Calculated properties

- N_O in amorphous In-Ga-Zn-O (In:Ga:Zn = 2:1:3), at an O site originally bonded to Ga at 1.86 Å, Zn at 1.95 Å, Ga at 1.95 Å: r²SCAN (remark: a learned potential made the glass; not checked against measurements, and a related check on crystals missed; a single hole may be bound too weakly; one site in one model) effective correlation energy U -0.56 eV
- O vacancy defect near the polar-face SiO$_{2}$/4H-SiC interface, model no. 3, 0.8 Å into the amorphous SiO2 from interface 1, the Si face, (0001), of 4H-SiC against SiO2, at a site bonded to 2 Si: HSE (remark: one site in one model; the carrier is trapped on other atoms nearby; this method missed its lab check) effective correlation energy U (charge 0) 4.61 eV
- vacancy on the Ge site near the interface of SiO$_{2}$ and relaxed Si$_{0.25}$Ge$_{0.75}$ (001), 6.1 Å into the Si0.25Ge0.75 from interface 2, at a site bonded to 3 Ge + 1 Si: HISS (remark: one site in one model; a nearby site is lower; a lower state of another sort isn't counted; the same calculation in HSE06 missed its lab check) effective correlation energy U (charge -1) 0.50 eV, effective correlation energy U (charge -2) 0.33 eV, effective correlation energy U (charge -3) 0.26 eV
- Sc on Hf's site near the interface of amorphous HfO2 on amorphous InGaZn4O7, 0.7 Å into the amorphous HfO2 from interface 1, at a site bonded to 5 O: TASK (remark: one site in one model; involves a charge at which the stack's own anions bond to each other; the same calculation in HSE06 missed its lab check) effective correlation energy U (charge 0) 0.04 eV
- interstitial oxygen in amorphous indium gallium zinc oxide (In:Ga:Zn = 2:1:2), at a site where it rests at charge 0 as a peroxide ion, with O bonded to Ga at 1.97 Å, In at 2.24 Å, and O bonded to Zn at 1.98 Å, Zn at 2.00 Å, Zn at 2.43 Å: HISS (remark: a learned potential made the glass; not checked against measurements, and a related check on crystals missed; a single hole may be bound too weakly; one site in one model; a lower form exists; includes a lasting rearrangement of the glass) effective correlation energy U -0.95 eV
- V_Ga near the interface of SiO$_{2}$ on the polar faces of GaN, 3.9 Å into the GaN from interface 2, the N face, (000-1), of GaN against SiO2, at a site bonded to 4 N: HSE (remark: one site in one model; this method missed its lab check) effective correlation energy U (charge -1) 0.46 eV
- an N vacancy near the interface of Si3N4 on the polar faces of GaN, 2.2 Å into the amorphous Si3N4 from interface 2, the N face, (000-1), of GaN against Si3N4, at a site bonded to 3 Si: HSE (remark: one site in one model; not converged with the cell's size; this method missed its lab check) effective correlation energy U (charge 0) 0.50 eV
- near-interfacial O_i defect in a SiO$_{2}$/Si$_{3}$N$_{4}$ stack, 1.4 Å into the amorphous Si3N4 from interface 2, bonded to 2 Si at charge +2, bonded to 2 Si at charge -2: r²SCAN (remark: one site in one model; includes a wider rearrangement of the stack; the defect moves or rebonds away from this site; not converged with the cell's size; its depth differs with its charge; the same calculation in HSE06 missed its lab check) effective correlation energy U (charge +1) 0.67 eV
- V_Ga near the interface of Si$_{3}$N$_{4}$ on the polar faces of Al$_{0.25}$Ga$_{0.75}$N, 3.2 Å into the Al0.25Ga0.75N from interface 1, the metal face, (0001), of Al0.25Ga0.75N against Si3N4, at a site bonded to 4 N: TASK (remark: one site in one model; the defect moves or rebonds away from this site; includes a wider rearrangement of the stack; a broken-symmetry spin state; the same calculation in HSE06 missed its lab check) effective correlation energy U (charge +2) -0.84 eV, effective correlation energy U (charge +1) 0.50 eV
- Ga_As near the HfO$_{2}$/GaAs(110) interface, 5.2 Å into the GaAs from interface 1, the upper (110) face of GaAs against HfO2, at a site bonded to 4 Ga: HSE (remark: one site in one model; its depth differs with its charge; this method missed its lab check) effective correlation energy U (charge +1) 0.15 eV
- V_N defect in the interface region of Si$_{3}$N$_{4}$ on Si(001), 0.5 Å into the Si from interface 2, at a site bonded to 3 Si: HISS (remark: one site in one model; the carrier is trapped on other atoms nearby; its rebonding leaves an atom further out short of a bond; not converged with the cell's size; the same calculation in HSE06 missed its lab check) effective correlation energy U (charge 0) 0.63 eV
- interstitial O near the interface of amorphous Al2O3 on amorphous In3GaZn2O8, 2.4 Å into the amorphous In3GaZn2O8 from interface 1, bonded to 2 Ga + 1 O at charge +2, bonded to 2 Ga + 1 Zn at charge -2: r²SCAN (remark: one site in one model; the defect moves or rebonds away from this site; not converged with the cell's size; the same calculation in HSE06 missed its lab check) effective correlation energy U (charge +1) 0.61 eV
- an interstitial O2 molecule in amorphous In-Ga oxide (In:Ga = 3:1), mean over sites beside voids: r²SCAN (remark: a learned potential made the glass; not checked against measurements, and a related check on crystals missed) effective correlation energy U 0.21 eV
- O_i near the a-HfO$_{2}$/a-InGa$_{3}$Zn$_{2}$O$_{8}$ interface, 0.2 Å into the amorphous InGa3Zn2O8 from interface 1, bonded to 1 Hf + 1 O + 1 Zn at charge 0, bonded to 1 Hf + 1 In + 1 Zn at charge -2: r²SCAN (remark: one site in one model; includes a wider rearrangement of the stack; the defect moves or rebonds away from this site; not converged with the cell's size; its depth differs with its charge; the same calculation in HSE06 missed its lab check) effective correlation energy U (charge -1) -0.20 eV
- W vacancy near the interface of amorphous Al$_{2}$O$_{3}$ on monolayer WSe$_{2}$, 3.2 Å into the monolayer WSe2 from interface 2, at a site bonded to 6 Se: HSE06+D3(BJ) (remark: one site in one model; the carrier is trapped on other atoms nearby; this method missed its lab check) effective correlation energy U (charge 0) 0.63 eV, effective correlation energy U (charge -1) 0.52 eV
- N_O defect near the interface between amorphous Al$_{2}$O$_{3}$ and the amorphous InGaZnO$_{4}$ beneath it, 2.6 Å into the amorphous Al2O3 from interface 2, at a site bonded to 2 Al: TASK (remark: one site in one model; its depth differs with its charge; the same calculation in HSE06 missed its lab check) effective correlation energy U (charge 0) 0.87 eV
- V_Ga near the interface of SiO$_{2}$ on the polar faces of Al$_{0.25}$Ga$_{0.75}$N, 5.8 Å into the Al0.25Ga0.75N from interface 1, the metal face, (0001), of Al0.25Ga0.75N against SiO2, at a site bonded to 4 N: TASK (remark: one site in one model; a broken-symmetry spin state; the same calculation in HSE06 missed its lab check) effective correlation energy U (charge 0) 0.21 eV
- O vacancy near the interface of HfO$_{2}$/SiO$_{2}$ on the Si(001) substrate, 0.4 Å into the amorphous SiO2 from interface 3, the second interface of SiO2 with HfO2, at a site bonded to 2 Hf + 1 Si: HSE (remark: one site in one model; not converged with the cell's size; this method missed its lab check) effective correlation energy U (charge +1) -2.41 eV
- Ga_As near the Al$_{2}$O$_{3}$/cation-terminated In$_{0.5}$Ga$_{0.5}$As(001) interface, 7.9 Å into the In0.5Ga0.5As from interface 2, the lower cation-terminated (001) face of In0.5Ga0.5As against Al2O3, at a site bonded to 2 Ga + 2 In: TASK (remark: one site in one model; the same calculation in HSE06 missed its lab check) effective correlation energy U (charge 0) 0.55 eV, effective correlation energy U (charge -1) 0.43 eV
- N_O near the Al$_{2}$O$_{3}$/GaN(0001) interface, 4.7 Å into the amorphous Al2O3 from interface 1, the Ga face, (0001), of GaN against Al2O3, at a site bonded to 3 Al: HSE (remark: one site in one model; this method missed its lab check) effective correlation energy U (charge 0) 0.86 eV
- O_i near the a-HfO$_{2}$/a-InGaZnO$_{4}$ interface, 1.6 Å into the amorphous InGaZnO4 from interface 1, bonded to 1 In + 1 O + 1 Zn at charge 0, bonded to 1 Hf + 1 In + 1 Zn at charge -2: HSE (remark: one site in one model; includes a wider rearrangement of the stack; not converged with the cell's size; this method missed its lab check) effective correlation energy U (charge -1) -1.05 eV
- interstitial O near the interface of Si4O5N2 on Si(001), 2.7 Å into the amorphous Si4O5N2 from interface 1, bonded to 1 N + 1 Si at charge 0, bonded to 2 Si at charge -2: HISS (remark: one site in one model; not converged with the cell's size; the same calculation in HSE06 missed its lab check) effective correlation energy U (charge -1) 0.32 eV
- interstitial oxygen in amorphous indium gallium zinc oxide (In:Ga:Zn = 1:1:4), at a site where it rests at charge 0 as a peroxide ion, with O bonded to Zn at 2.00 Å, In at 2.20 Å, and O bonded to Zn at 1.97 Å, Zn at 1.99 Å: DD-PBE0 (remark: a learned potential made the glass; not checked against measurements, and a related check on crystals missed; a single hole may be bound too weakly; one site in one model; includes a lasting rearrangement of the glass; a lower form of another sort isn't counted) effective correlation energy U -0.74 eV
- an O vacancy near the interface of amorphous La2O3 on amorphous HfO2, 3.2 Å into the amorphous HfO2 from interface 2, at a site bonded to 3 Hf: r²SCAN (remark: one site in one model; the same calculation in HSE06 missed its lab check) effective correlation energy U (charge 0) 0.54 eV, effective correlation energy U (charge -1) 0.26 eV